Simulation summary

Within r²SCAN, SbAlO3 [Cm] (on the lattice of SbGaO3) is found to have a median optical transition energy of 7.437 eV. AgSb2F12 [P-1, no. 2] (+1.6% equibiaxial strain in (001)) was studied in r²SCAN+D4 (remark: doubtful: the average over energy may be far from the value at the Fermi level itself, and can even change the other way), where its electronic density of states near the Fermi level (within about 0.4 eV) equals 0.208 states/eV per atom.